Task: estimate the harmonic transition-state theory on rev-vdW-DF2 result for the reaction Me-amd* + H2O* → HMe-amd* + OH* on Ru(0001) (HMe-amd: N,N'-dimethylacetamidine, Me-amd: N,N'-dimethylacetamidinate) (remark: this method missed its lab check on barriers).
Answer: log10 of the forward reaction rate per site in s⁻¹ at unit coverages and 200 °C 9.6, log10 of the forward reaction rate per site in s⁻¹ at unit coverages and 300 °C 9.8, log10 of the forward reaction rate per site in s⁻¹ at unit coverages and 400 °C 9.8 and log10 of the reverse rate coefficient in s⁻¹ per surface site at 300 °C, for unit coverages of the reacting species 10.7

Task: estimate the harmonic transition-state theory on optB88-vdW//rev-vdW-DF2 result for the reaction cyclo[C(CHCH3)CHCHCHCHCH]* → cyclo[C(CHCH2)CHCHCHCHCH]* + H* on Mo(111) (remark: the same calculation in rev-vdW-DF2 missed its lab check on barriers).
Answer: log10 of the forward rate coefficient in s⁻¹ at 200 °C 10.0, log10 of the forward rate coefficient in s⁻¹ at 300 °C 10.5, log10 of the forward rate coefficient in s⁻¹ at 400 °C 11.0 and log10 of the reverse rate coefficient in s⁻¹ per surface site at 300 °C, for unit coverages of the reacting species 6.2

Task: estimate the harmonic transition-state theory on r²SCAN+rVV10//rev-vdW-DF2 result for the reaction AlCl* + H* → Al* + HCl* on Ir(111) (remark: the same calculation in rev-vdW-DF2 missed its lab check on barriers; no saddle was found on the path).
Answer: log10 of the forward reaction rate per site in s⁻¹ at unit coverages and 200 °C -11.5, log10 of the forward reaction rate per site in s⁻¹ at unit coverages and 300 °C -6.9, log10 of the forward reaction rate per site in s⁻¹ at unit coverages and 400 °C -3.7 and log10 of the reverse rate coefficient in s⁻¹ per surface site at 300 °C, for unit coverages of the reacting species 12.8

Task: estimate the harmonic transition-state theory on optB88-vdW//rev-vdW-DF2 result for the reaction cyclo[C(CH3)(O)CHCHCHCH]* → (MeCp)* + O* on Rh(111) (remark: the same calculation in rev-vdW-DF2 missed its lab check on barriers).
Answer: log10 of the forward rate coefficient in s⁻¹ at 200 °C 8.4, log10 of the forward rate coefficient in s⁻¹ at 300 °C 9.2, log10 of the forward rate coefficient in s⁻¹ at 400 °C 9.8 and log10 of the reverse rate coefficient in s⁻¹ per surface site at 300 °C, for unit coverages of the reacting species 0.6